First-principles data

Compound, Symmetry, Functional, Result
Ca2InSn, Fm-3m, r²SCAN, mean Bader charge (Ca) 1.32 e; mean Bader charge (In) -1.08 e; mean Bader charge (Sn) -1.56 e
cubic AcCdPd4, "F-43m, No. 216", r²SCAN, mean Bader charge (Ac) 1.70 e; mean Bader charge (Pd) -0.48 e; mean Bader charge (Cd) 0.21 e
Ca2Pd3PtSn4, P-4m2, r²SCAN, mean Bader charge (Ca) 1.46 e; mean Bader charge (Pd) -0.93 e; mean Bader charge (Pt) -1.17 e; mean Bader charge (Sn) 0.26 e
monoclinic In5Pd13, "C2/m, No. 12", r²SCAN, mean Bader charge (Pd) -0.30 e; mean Bader charge (In) 0.79 e
rhombohedral Al4PdSi, "R-3m, No. 166", r²SCAN, mean Bader charge (Pd) -3.85 e; mean Bader charge (Al) 1.65 e; mean Bader charge (Si) -2.74 e
triclinic Rb2Co(H2P2O7)2·2H2O, "P-1, No. 2", r²SCAN+U, mean Bader charge (Rb) 0.91 e; mean Bader charge (Co) 1.51 e; mean Bader charge (H) 0.66 e; mean Bader charge (P) 3.87 e; mean Bader charge (O) -1.50 e
monoclinic CeMn2Na3Se6, "C2/m, No. 12", r²SCAN, mean Bader charge (Na) 0.85 e; mean Bader charge (Ce) 1.86 e; mean Bader charge (Mn) 1.21 e; mean Bader charge (Se) -1.14 e
orthorhombic FeNb2Rh5, "Pbam, No. 55", r²SCAN, mean Bader charge (Nb) 1.43 e; mean Bader charge (Fe) 0.33 e; mean Bader charge (Rh) -0.64 e